We ran PET-OMAD-S (machine-learned potential) on fcc Zr(110) surface (film thickness 7.9 Å) and found that its surface energy is 1.74 J/m2. Experiment gives Zr (α (hcp), P63/mmc) a mean surface energy of 1.9 J/m². We ran PET-MAD-S 1.6 (machine-learned potential) on monoclinic Cs2PaF7(001) surface (C2/c) (film thickness 13.9 Å) and found that its surface energy is 0.21 J/m2. When the (11-20) surface of CdAlAsSe (R3m) (8.2 Å film) is calculated with PET-OMAD-S (machine-learned potential), the surface energy is 0.51 J/m2. We ran EAM (force field) on orthorhombic ordered W0.6Mo0.4(010) surface (Fmmm) (film thickness 6.7 Å) and found that its surface energy is 2.41 J/m2. When rhombohedral In2Al2BAs5(11-20) surface (R3m) (film thickness 6.0 Å) is calculated with HISS (remark: doubtful: it includes the strain energy of another functional's geometry), the surface energy is 0.52 J/m2. We ran PET-OMat-S (machine-learned potential) on monoclinic K2SrZn2S4(010) surface (C2/m) (film thickness 6.0 Å) and found that its surface energy is 0.46 J/m2. We ran SevenNet-0 (machine-learned potential) on the (11-20) surface of SrLaIr2Ga2 (P-3m1) (4.3 Å film) and found that its surface energy is 0.85 J/m2. When the (11-20) surface of MgBeSe2 (P3m1) (9.7 Å film) is calculated with r2SCAN meta-GGA, the surface energy is 0.33 J/m2. When hexagonal Sc4GaAlN2(11-20) surface (P-6m2) (film thickness 6.4 Å) is calculated with DFT (PBEsol), the surface energy is 1.61 J/m2. We ran PET-OMAD-S (machine-learned potential) on the (11-20) surface of BaMg2Ag4Zn (R-3m) (6.9 Å film) and found that its surface energy is 0.71 J/m2. When the (100) surface of Cd5Se4Te (I-4) (9.7 Å film) is calculated with r2SCAN meta-GGA, the surface energy is 0.63 J/m2. When the (110) surface of Sr2RuH6 (Fm-3m) (8.0 Å film) is calculated with HISS (remark: doubtful: it includes the strain energy of another functional's geometry), the surface energy is 0.79 J/m2.